{"compound": "monoclinic InAl₇N₈", "space_group": "Cm", "system": "Au_Al, ordered alloy, Wyckoff position 4b, coordinated by 4 N at an average distance of 1.90 Å", "method": "HSE", "photoluminescence linewidth at 300 K for recombination of a valence-band hole with the defect in charge state -2 [eV]": 0.48}